DFT results

At the HISS level, a (100) film of Zr2Ge (about 10 Å thick, with Hf for the outermost Zr) shows a work function of 3.91 eV.

At the PBEsol level, NbPdSi [Pnma] shows a density of states within about 0.4 eV of the Fermi level of 0.567 states/eV per atom.

According to HSE06, a (100) film of CaCo2Si2 (about 10 Å thick, with Ni for the outermost Co) has a density of states within about 0.2 eV of the Fermi level of 0.308 states/eV per atom.

According to PBEsol, the (1 0 1) face of Zr₄CoAg [P4/mcc] (4.1 Å film) has a work function of 3.71 eV.

At the PBEsol level, WCo₅PtAl [Amm2] shows a magnetic moment of 0.39 μB/atom.

According to r2SCAN, the Hg_Ga defect in RuIr₆Ga [P4/mmm] (1 in 4) (remark: doubtful) has a substitution energy of 2.54 eV.

According to HSE06, the (1 0 0) face of NiHfAs₂ [P4/nmm] (5.7 Å film) has a work function of 4.60 eV.

According to PBEsol, the neutral V_Ti defect (next to 8 Fe) in Ti₃MnFe₂ [P4/mmm] (24-atom cell) (remark: doubtful) has a net spin moment of the cell of 4.751 μB.

According to mBEEF, the neutral Nᵢ defect in Ir₂InO₆ [P3̄1m] (27-atom cell, from the pure elements) (remark: doubtful: it includes the strain energy of another functional's geometry) has a formation energy of 3.09 eV.

At the HSE06 level, the (1 0 0) face of Sc₅SnTe₅ [C2/m] (12.2 Å film) (remark: doubtful: it includes the strain energy of another functional's geometry) shows a surface energy of 1.02 J/m2.

According to r2SCAN, the (0001) surface of Mg7In2 [P-31m] (7.8 Å film) has a mean distance to the nearest neighbour of 3.182 Å, a distance between the film's outermost nuclei of 5.216 Å and a shortest distance between two atoms of 3.178 Å.

According to PBEsol, the Y_Gd defect in MgGdAg [P31m] (1 in 9) (remark: not the ground state) has a lattice constant a of 7.592 Å, a lattice constant c of 4.177 Å, a mean distance from the doped site to its 11 nearest neighbours of 3.258 Å and a change in volume per atom of -0.262 %.

According to r2SCAN, the neutral V_Co defect in Hf₂CoCu₃Al₂ [P3m1] (32-atom cell, from the pure elements) has a formation energy of 1.60 eV.

At the r²SCAN+rVV10 level, the neutral Liᵢ defect in RbScCr₂O₈ [C2/m] (36-atom cell) shows a net spin moment of the cell of 1 μB and a largest spin moment on one atom of 0.765 μB.

According to r2SCAN, Si substituting for Ge in Cu2Sb-type MnAlGe [P4/nmm] (1 in 8) has a density of states within about 0.4 eV of the Fermi level of 0.344 states/eV per atom, a spin polarisation near the Fermi level of 30.80 %, a net spin moment of the cell of 18.86 μB and a largest spin moment on one atom of 2.614 μB.

According to HSE06, the Nb_Ti defect in Ti₃Cr₂Si₃ [P6₃/mcm] (1 in 12) has a density of states within about 0.4 eV of the Fermi level of 0.446 states/eV per atom.

At the HSE06 level, the (11-20) surface of MgSnO3 [R3c] (7.9 Å film) shows a computed smallest direct gap of 2.782 eV.

According to PET-OMAD-S (machine-learned potential), Rh₂AgAu₃Zn₆ [I4mm] has a bulk modulus of 139 GPa.

According to PBEsol, LaSc2In3 [P4/mmm] (remark: without LO-TO splitting) has a highest zone-center phonon of 197 cm-1.

At the r2SCAN level, the (110) surface of PtPdZn4 [C2/m] (13.4 Å film) shows a surface energy of 1.34 J/m2.

At the PBEsol level, the (112̄0) face of SrRuAlO₆ [P312] (5.0 Å film) shows an electron affinity of 6.02 eV.

At the HSE06 level, the (0 1 0) face of Ba₂ThAg₂Se₅ [C2/m] (8.7 Å film) shows an electron affinity of 2.93 eV.

At the PBEsol level, the S_F defect in LaInF₆ [Fm3̄m] (1 in 24) shows a net spin moment of the cell of 1 μB and a largest spin moment on one atom of 0.676 μB.

According to TPSS, the neutral Geᵢ defect in Ge₇Si [Pm] (64-atom cell) (remark: doubtful: the moment doesn't fit the electron count, so bands are partly filled on this k-mesh) has a net spin moment of the cell of 0.745 μB and a largest spin moment on one atom of 0.098 μB.

At the LDA level, HgZn₂Se₃ [Cc] shows a hole mass (harmonic mean over directions) of 0.096 m_e.

According to r2SCAN, the Mo_Ga defect (4-fold site) in alpha-Ga₄GeO₈ (12.5% Mo) has a lattice constant a of 11.63 Å, a lattice constant b of 2.987 Å, a lattice constant c of 9.676 Å and a change in volume per atom of -0.667 %.

According to SevenNet-l3i5 (machine-learned potential), MnIr₅ [Cmmm] has a lowest optical phonon at the zone centre (negative if imaginary) of 90.25 cm⁻¹.

According to PBEsol, LiNd₂O₃H [Immm] has a volume of 11.1 Å³/atom.

According to MACE-MPA-0 (machine-learned potential), Sr₂Pt₄NiGe₃ [P4̄m2] has a bulk modulus of 97 GPa.

According to r²SCAN+SOC, La₄PtSeS₂ [Imma] (remark: doubtful: it includes the strain energy of another functional's geometry) has a formation energy of -2.06 eV/atom.

At the PBEsol+SOC level, AuCrTe₂ [R3̄m] shows a density of states within about 0.2 eV of the Fermi level of 0.191 states/eV per atom, a largest spin moment on one atom of 3.043 μB and a largest orbital moment on one atom, in size of 0.058 μB.

According to PBEsol, the neutral V_C defect (next to 4 Si) in MoSi₂C₃ [P6₃mc] (48-atom cell, from the pure elements) has a formation energy of 1.98 eV.